1. polycrystalline fluorite CoSi2 interconnect line with a 0.5 nm nonconducting liner, aspect ratio 2, 295 K, diffuse walls, grain length = line width: r2SCAN + a Boltzmann-Landauer line model (remark: not checked against measurements; some of the line model's inputs missed their lab checks; the comparison may favor copper; the grain boundaries' resistance may not be converged; a grain boundary is taken without spin, though a magnetic state lies lower; the grain boundaries' resistance may depend on the cell) resistance normalized to a Cu line with a 2 nm liner at 10 nm trench width 2.22, resistance normalized to a Cu line with a 2 nm liner at 20 nm trench width 3.51, resistance normalized to a Cu line with a 2 nm liner at 50 nm trench width 4.49
2. polycrystalline fluorite NiSi2 interconnect line with a 1 nm nonconducting liner, aspect ratio 2, 295 K, diffuse walls, grain length = line width: r2SCAN + a Boltzmann-Landauer line model (remark: not checked against measurements; some of the line model's inputs missed their lab checks; the comparison may favor copper; the grain boundaries' resistance may not be converged) resistance normalized to a Cu line with a 2 nm liner at 10 nm trench width 4.47, resistance normalized to a Cu line with a 2 nm liner at 20 nm trench width 6.00, resistance normalized to a Cu line with a 2 nm liner at 50 nm trench width 6.77